{"compound": "gas-phase dissociative electron attachment e⁻ + Me-amd → CH3NCCH3⁻ + NMe", "system": "parent molecule: the neutral radical of the N,N'-dimethylacetamidinato ligand", "method": "PBE0-D3(BJ)//ωB97X-D3(BJ)", "remark": "not checked against measurements", "reaction threshold energy from thermochemistry at 0 K [eV]": 3.00}
{"compound": "Ir(CO)2 + F⁻ channel of DEA to gaseous IrF(CO)2", "method": "CCSD(T)//ωB97X-D3(BJ)", "remark": "not checked against measurements", "reaction threshold energy from thermochemistry at 0 K [eV]": 1.38}
{"compound": "CI3 + F⁻ channel of DEA to gaseous CFI3", "method": "PBE0-D3(BJ)//ωB97X-D3(BJ)", "remark": "not checked against measurements", "reaction threshold energy from thermochemistry at 0 K [eV]": 0.86}
{"compound": "gas-phase dissociative electron attachment e⁻ + SnMe3F → SnMe2F⁻ + CH3", "method": "CCSD(T)//ωB97X-D3(BJ)", "remark": "not checked against measurements", "reaction threshold energy from thermochemistry at 0 K [eV]": 0.84}
{"compound": "InI + F⁺ + 2e⁻ channel in the electron ionization of gas-phase InFI", "method": "ωB97M-V//ωB97X-D3(BJ)", "remark": "not checked against measurements", "reaction threshold energy from thermochemistry at 0 K [eV]": 20.33}
{"compound": "RhFCl + F⁻ channel of DEA to gaseous RhF2Cl", "method": "B2GP-PLYP-D3(BJ)//ωB97X-D3(BJ)", "remark": "not checked against measurements", "reaction threshold energy from thermochemistry at 0 K [eV]": -0.47}
{"compound": "gas-phase dissociative ionization e⁻ + Cu(vtms) → Cu + SiMe3(vinyl)⁺ + 2 e⁻", "system": "vtms: vinyltrimethylsilane", "method": "ωB97M-V//ωB97X-D3(BJ)", "remark": "not checked against measurements; unsure, as CCSD(T) disagrees", "reaction threshold energy from thermochemistry at 0 K [eV]": 9.46}
{"compound": "AlI + O⁺ + 2e⁻ channel in the electron ionization of gas-phase AlOI", "method": "B2GP-PLYP-D3(BJ)//ωB97X-D3(BJ)", "remark": "not checked against measurements", "reaction threshold energy from thermochemistry at 0 K [eV]": 18.13}
{"compound": "ionizing electron collision that splits a free NiS molecule to give S + Ni⁺ + 2e", "method": "ωB97M-V//ωB97X-D3(BJ)", "remark": "not checked against measurements", "reaction threshold energy from thermochemistry at 0 K [eV]": 10.83}
{"compound": "the gas-phase dissociative ionization e⁻ + C6F12O → CF3CFC(O)CF(CF3)2⁺ (rearranged) + F + 2 e⁻", "system": "parent molecule: perfluoro(2-methyl-3-pentanone)", "method": "r2SCAN-D4//ωB97X-D3(BJ)", "reaction threshold energy from thermochemistry at 0 K [eV]": 13.71}
{"compound": "GeH2⁺ (weakly bound cluster of fragments) + AsH3 + 2e⁻ product channel of electron collisions with GeH2(AsH3) in the gas phase", "method": "ωB97M-V//ωB97X-D3(BJ)", "remark": "not checked against measurements", "reaction threshold energy from thermochemistry at 0 K [eV]": 9.34}
{"compound": "HfCl2(OCH2CF3) + Cl⁺ + 2e⁻ channel in the electron ionization of gas-phase HfCl3(OCH2CF3)", "method": "B2GP-PLYP-D3(BJ)//ωB97X-D3(BJ)", "remark": "not checked against measurements", "reaction threshold energy from thermochemistry at 0 K [eV]": 18.19}
{"compound": "the gas-phase dissociative electron attachment e⁻ + TaOCl2 → TaCl2 + O⁻", "method": "r2SCAN-D4//ωB97X-D3(BJ)", "remark": "not checked against measurements; a ground state's spin is unsure", "reaction threshold energy from thermochemistry at 0 K [eV]": 6.75}
{"compound": "gas-phase dissociative ionization e⁻ + AlF3(NHMe2) → AlF2(NHMe2) + F⁺ + 2 e⁻", "method": "PBE0-D3(BJ)//ωB97X-D3(BJ)", "remark": "not checked against measurements", "reaction threshold energy from thermochemistry at 0 K [eV]": 24.33}
{"compound": "dissociative electron capture by gaseous (CF3)2CHOH to form the CF3CHCF3⁻ anion and neutral OH", "system": "parent molecule: hexafluoroisopropanol", "method": "B2GP-PLYP-D3(BJ)//ωB97X-D3(BJ)", "remark": "not checked against measurements", "reaction threshold energy from thermochemistry at 0 K [eV]": 1.41}
{"compound": "gas-phase dissociative ionization e⁻ + Rh(acac)3 → Rh(acac)2⁺ + acac + 2 e⁻", "system": "acac: acetylacetonato", "method": "r2SCAN-D4//ωB97X-D3(BJ)", "remark": "not checked against measurements; a ground state's spin is unsure", "reaction threshold energy from thermochemistry at 0 K [eV]": 10.33}